compound, symmetry, system, method, remark, result
CO adsorbed on Rh(211) precovered with 5.6 CO per nm², -, 1.07 nm² cell, rev-vdW-DF2, -, "net Bader charge of the adsorbate -0.17 e; work function change upon adsorption, ΔΦ 0.11 eV; highest harmonic vibrational frequency of the adsorbate 1890 1/cm"
CdI2-type VI2, No. 164, -, r²SCAN+rVV10//rev-vdW-DF2, open d shells are described poorly without a U; only collinear orders in a small cell were searched, total magnetic moment per formula unit 3 μ_B; max. atomic moment 2.80 μ_B